formula, case, theory, remark, lg(D / cm² s⁻¹) at 100 °C for q = +2, lg(D / cm² s⁻¹) at 200 °C for q = +2, lg(D / cm² s⁻¹) at 300 °C for q = +2, lg(D / cm² s⁻¹) at 400 °C for q = +2
"low-density a-InGaZnO4 containing one V_O, ρ = 5.24 g cm⁻³", 168-atom sample no. 2, HSE06 + transition-state theory with r²SCAN prefactors, a learned potential made the glass; not checked against measurements, -22.8, -18.4, -15.6, -13.7